Formula, Symmetry, Functional, Remark, Result
AgPd2O3, P-3m1, r²SCAN, -, shortest Pd–O distance 2.01 Å; shortest Ag–O distance 2.47 Å
hexagonal Ce₃BeCrS₇, "P6₃, No. 173", r²SCAN, -, atomic volume 21.8 Å^3/atom
orthorhombic CaMg₅Ni₂, "Immm, No. 71", r²SCAN, -, imaginary part of the dielectric constant due to interband transitions at 0.5 eV 94; imaginary part of the dielectric constant due to interband transitions at 0.75 eV 44; imaginary part of the dielectric constant due to interband transitions at 1 eV 28; imaginary part of the dielectric constant due to interband transitions at 1.25 eV 22; imaginary part of the dielectric constant due to interband transitions at 1.5 eV 16; imaginary part of the dielectric constant due to interband transitions at 2 eV 18
trigonal SrRhIrP₂, "P3₂21, No. 154", r²SCAN, -, elastic modulus c11 199 GPa; elastic modulus c12 113 GPa; elastic modulus c13 93.9 GPa; elastic modulus c33 228 GPa; elastic modulus c44 72.5 GPa; elastic modulus c14 7.4 GPa
rhombohedral Ag₃BiSe₃, "R3̄, No. 148", r2SCAN shifted to the HSE06 gap + SOC, -, calculated absorption onset relative to the band gap 0.10 eV; photon energy at which the direct absorption coefficient reaches 10 μm⁻¹ 1.35 eV; optical absorption coefficient for vertical transitions at a wavelength of 589 nm 53 per μm; photovoltaic efficiency limit of a 0.5 μm film from direct optical transitions 29.5 %
HgSb2, Cmcm, r2SCAN+rVV10, -, worst-axis ρ0λ 34.6 ×10⁻¹⁶ Ω m²
orthorhombic CoNiAs, "Amm2, No. 38", r²SCAN, -, mean Bader charge on cobalt atoms 0.38 e; mean Bader charge on nickel atoms 0.02 e; mean Bader charge on arsenic atoms -0.40 e
rhombohedral Na₆Au₂Ga, "R3̄m, No. 166", r²SCAN, -, free-carrier plasma energy without interband screening 4.01 eV; lowest unscreened intraband plasma energy over electric-field directions 3.68 eV; ħω of the lowest plasmon 7.95 eV; −ε′/ε″ (633 nm) 0.83; solar-weighted absorptance of an optically thick sample 38 %; visible light transmission (VLT) through a 10 nm film 52 %
rhombohedral ordered Mg₀.₅Cd₀.₅In₂S₄, "R3m, No. 160", r²SCAN, -, formation energy from the elements -0.92 eV per atom
hexagonal Sc₂Zn₆Si₃, "P6̄2m, No. 189", r²SCAN, -, real permittivity ε′ at 633 nm 14; absorptive part ε2 of the complex permittivity for 633 nm light 30
orthorhombic Sc₂IrAuGa₄, "Amm2, No. 38", r²SCAN, -, per-atom electron population of the occupied Ga(4s) states 1.1; band center ε_4s − EF of occupied Ga states -7.04 eV; per-atom electron population of the occupied Ga(4p) states 2.4; band center ε_4p − EF of occupied Ga states -3.51 eV
cubic SrTl₃, "Pm3̄m, No. 221", r²SCAN, "metallic, and in good metals electrons carry most of the heat", Pugh's ductility index (B/G) 2.15; longitudinal sound velocity vL 2.36 km/s; shear wave velocity 1.27 km/s; mean sound speed 1.41 km/s; Debye characteristic temperature 135 K; amorphous limit of the lattice thermal conductivity 0.28 W/m-K